Simulation summary

DFT-PBEsol predicts that the (111) facet of Au (16.5 Å film) has a density of states N(E) averaged over approximately EF ± 0.2 eV of 0.302 states/eV per atom. DFT-PBE predicts that NbWB2 in Amm2 has a density of states N(E) averaged over approximately EF ± 0.2 eV of 0.363 states/eV per atom and a mean Fermi speed of 6.069 10⁵ m/s. optB88-vdW predicts that theta-CuAl2 has a density of states N(E) averaged over approximately EF ± 0.2 eV of 0.355 states/eV per atom. DFT-PBEsol gives the (110) surface of Ag2Cu2Al in I4mm (4.2 Å film) a density of states N(E) averaged over approximately EF ± 0.2 eV of 0.475 states/eV per atom. DFT-PBEsol predicts that the (0001) facet of hcp Cd (13.2 Å film) (remark: doubtful) has a density of states N(E) averaged over approximately EF ± 0.2 eV of 0.188 states/eV per atom. DFT-r2SCAN gives the (101) surface of SrCo2P2 in I4/mmm (7.1 Å film) a density of states N(E) averaged over approximately EF ± 0.2 eV of 0.484 states/eV per atom and a largest local spin magnetic moment μ_spin of 0.011 Bohr magnetons. DFT-PBE predicts that the (11-20) facet of FeZnTe2 in #164 (10.4 Å film) (remark: doubtful) has a density of states N(E) averaged over approximately EF ± 0.2 eV of 0.616 states/eV per atom. DFT-PBE gives the (110) facet of L10 CuAu (4.0 Å film) a density of states N(E) averaged over approximately EF ± 0.2 eV of 0.336 states/eV per atom. DFT-PBE gives a 2D slab of Bi2Te3-type In2Te3 in #166 (1 layer) a density of states N(E) averaged over approximately EF ± 0.2 eV of 0.386 states/eV per atom. DFT-r2SCAN predicts that the (10-10) facet of Cr2Ta in #194 (8.4 Å film) (remark: doubtful) has a density of states N(E) averaged over approximately EF ± 0.2 eV of 1.172 states/eV per atom. DFT-PBE predicts that NiFeTe2 in #164 has a density of states N(E) averaged over approximately EF ± 0.2 eV of 0.935 states/eV per atom and a mean Fermi speed of 3.037 10⁵ m/s. AM05 gives the (100) facet of C11b PdTi2 (6.2 Å film) a density of states N(E) averaged over approximately EF ± 0.2 eV of 1.161 states/eV per atom. DFT-PBEsol gives Co5Ge2Si3 in C2/m a density of states N(E) averaged over approximately EF ± 0.2 eV of 0.562 states/eV per atom, a spin polarization near the Fermi level of -1.73 % and a largest local spin magnetic moment μ_spin of 0.556 Bohr magnetons. DFT-PBE predicts that the (110) surface of TiGeSi in F222 (6.4 Å film) has a density of states N(E) averaged over approximately EF ± 0.2 eV of 0.529 states/eV per atom. DFT-PBEsol predicts that the (10-10) facet of NiAs-type VP (5.4 Å film) has a density of states N(E) averaged over approximately EF ± 0.2 eV of 0.973 states/eV per atom. DFT-PBEsol predicts that a (100) slab of CoLaSi (about 8 Å thick (on the ordered crystal's own axes)) has a density of states N(E) averaged over approximately EF ± 0.2 eV of 0.570 states/eV per atom.